Simulation summary

Task: estimate the LAK + Landauer transport result for the CsCl-type NiAl Σ3 (111)[1-10] symmetric tilt boundary with interstitial B (solute coverage 1.76 atoms/nm²) (remark: the same calculation in r2SCAN missed its lab check on pure metals' clean boundaries; may not be converged).
Answer: ΔRA relative to the clean boundary 0.015 fΩ m², resistance-area product 0.733 fΩ m², mean electron reflection probability 44.2 % and area-normalized Landauer conductance 0.6023 ×10¹⁵ S/m²

Q: What does PBEsol + Landauer transport give for H_i at the (113) twin boundary in TiSi$_2$ (C54) (coverage of 1.4 solute atoms per nm², with c the longest axis and a the shortest) (remark: the same calculation in r2SCAN missed its lab check on pure metals' clean boundaries; may not be converged)?
A: The ΔRA relative to the clean boundary is 0.060 fΩ m², the resistance-area product is 1.72 fΩ m², the mean electron reflection probability is 50.8 % and the area-normalized Landauer conductance is 0.2953 ×10¹⁵ S/m².

Q: What does PBEsol + Landauer transport give for F at the Σ5 (310)[001] symmetric tilt grain boundary in fcc Cu (substituting for Cu, 1.24 solute atoms per nm²) (remark: the same calculation in r2SCAN missed its lab check on pure metals' clean boundaries)?
A: The ΔRA relative to the clean boundary is 0.104 fΩ m², the resistance-area product is 0.256 fΩ m², the mean electron reflection probability is 22.7 % and the area-normalized Landauer conductance is 0.8868 ×10¹⁵ S/m².

Task: estimate the r²SCAN + Landauer transport result for Ag at the Σ9 (114)[1-10] symmetric tilt boundary in body-centred cubic Mo (substituted for Mo, areal solute concentration 1.19 atoms/nm²) (remark: this method missed its lab check on pure metals' clean boundaries; may not be converged).
Answer: ΔRA relative to the clean boundary 0.033 fΩ m², resistance-area product 0.924 fΩ m², mean electron reflection probability 53.2 % and area-normalized Landauer conductance 0.5757 ×10¹⁵ S/m²

Task: estimate the r²SCAN + Landauer transport result for Mo at the Σ5 [001] symmetric tilt grain boundary with (310) boundary plane in fcc Rh (substituted for Rh, areal solute concentration 1.09 atoms/nm²) (remark: this method missed its lab check on pure metals' clean boundaries; may not be converged).
Answer: ΔRA relative to the clean boundary 0.028 fΩ m², resistance-area product 0.553 fΩ m², mean electron reflection probability 56.7 % and area-normalized Landauer conductance 1.025 ×10¹⁵ S/m²

Q: What does PBEsol + Landauer transport give for Co at the Σ7 (0001) twist grain boundary in hcp Ru (substituting for Ru, 2.26 solute atoms per nm²) (remark: the same calculation in r2SCAN missed its lab check on pure metals' clean boundaries; what a magnetic solute adds depends strongly on the functional; the functionals differ on the solute's moment; may not be converged)?
A: The ΔRA relative to the clean boundary is -0.010 fΩ m², the resistance-area product is 0.615 fΩ m², the mean electron reflection probability is 50.8 % and the area-normalized Landauer conductance is 0.8255 ×10¹⁵ S/m².

Task: estimate the LAK + Landauer transport result for S at the asymmetric 35.4° grain boundary (1 -4 1)/(-11 -4 5) (Σ27) in L12 Al3Sc (lowest arrangement found, 1.88 solute atoms per nm²) (remark: the same calculation in r2SCAN missed its lab check on pure metals' clean boundaries; the solute changed the boundary's structure; a lower structure may exist).
Answer: ΔRA relative to the clean boundary 0.27 fΩ m², resistance-area product 2.05 fΩ m², mean electron reflectivity seen from the (1 -4 1) grain 54.5 %, mean electron reflectivity seen from the (-11 -4 5) grain 53.4 % and area-normalized Landauer conductance 0.2624 ×10¹⁵ S/m²

Task: estimate the r²SCAN + Landauer transport result for Si at the Σ11 (113)[1-10] symmetric tilt grain boundary in fcc Al (substituted for Al, areal solute concentration 1.08 atoms/nm²) (remark: this method missed its lab check on pure metals' clean boundaries; may not be converged).
Answer: ΔRA relative to the clean boundary 0.002 fΩ m², resistance-area product 0.349 fΩ m², mean electron reflection probability 33.4 % and area-normalized Landauer conductance 0.9569 ×10¹⁵ S/m²

Task: estimate the r²SCAN + Landauer transport result for W substituting for Al at the Σ3 (112)[1-10] symmetric tilt grain boundary in CsCl-type RuAl (4.59 solute atoms per nm²) (remark: this method missed its lab check on pure metals' clean boundaries; may not be converged).
Answer: ΔRA relative to the clean boundary 0.534 fΩ m², resistance-area product 1.19 fΩ m², mean electron reflection probability 61.9 % and area-normalized Landauer conductance 0.5205 ×10¹⁵ S/m²

Q: What does LAK + Landauer transport give for C impurity on an interstitial site at the 35.4° Σ27 (1 -4 1)/(-11 -4 5) asymmetric boundary in bcc W (site no. 2 of 77 in order of increasing energy from a machine-learning potential, 0.78 solutes per nm²) (remark: the same calculation in r2SCAN missed its lab check on pure metals' clean boundaries)?
A: The ΔRA relative to the clean boundary is 0.181 fΩ m², the resistance-area product is 1.84 fΩ m², the mean electron reflectivity seen from the (1 -4 1) grain is 58.7 %, the mean electron reflectivity seen from the (-11 -4 5) grain is 57.1 % and the area-normalized Landauer conductance is 0.3153 ×10¹⁵ S/m².

Task: estimate the PBEsol + Landauer transport result for O_i at the asymmetric 104° (2 -3 5)/(-1 0 -1) GB in NiSi (MnP type) (site no. 2 of 156 in order of increasing energy from a machine-learning potential, 0.79 solutes per nm²) (remark: the same calculation in r2SCAN missed its lab check on pure metals' clean boundaries; may depend on the cell's size; may not be converged).
Answer: ΔRA relative to the clean boundary 0.21 fΩ m², resistance-area product 2.06 fΩ m², mean electron reflectivity seen from the (2 -3 5) grain 53.8 %, mean electron reflectivity seen from the (-1 0 -1) grain 57.3 % and area-normalized Landauer conductance 0.2699 ×10¹⁵ S/m²

Task: estimate the LAK + Landauer transport result for Ni substituting for Al at the (101)[010] symmetric tilt grain boundary in θ-CuAl2 (4.34 solute atoms per nm²) (remark: the same calculation in r2SCAN missed its lab check on pure metals' clean boundaries; a lower structure of the clean boundary exists; the functionals differ widely on the added resistance; may not be converged).
Answer: ΔRA relative to the clean boundary 0.060 fΩ m², resistance-area product 0.736 fΩ m², mean electron reflection probability 41.3 % and area-normalized Landauer conductance 0.5613 ×10¹⁵ S/m²

Task: estimate the r²SCAN + Landauer transport result for Co substituting for Si at the Σ3 (112)[1-10] symmetric tilt grain boundary in fluorite CoSi2 (solute coverage 0.96 atoms/nm²) (remark: this method missed its lab check on pure metals' clean boundaries; what a magnetic solute adds depends strongly on the functional; the functionals differ on the solute's moment; may not be converged).
Answer: ΔRA relative to the clean boundary 0.070 fΩ m², resistance-area product 1.78 fΩ m², mean electron reflection probability 59.1 % and area-normalized Landauer conductance 0.3320 ×10¹⁵ S/m²

Task: estimate the PBEsol + Landauer transport result for N at the Σ11 (113)[1-10] symmetric tilt grain boundary in fcc Ir (interstitial segregant, 2.72 atoms/nm² of boundary) (remark: the same calculation in r2SCAN missed its lab check on pure metals' clean boundaries; may not be converged).
Answer: ΔRA relative to the clean boundary 0.080 fΩ m², resistance-area product 0.358 fΩ m², mean electron reflection probability 42.3 % and area-normalized Landauer conductance 1.181 ×10¹⁵ S/m²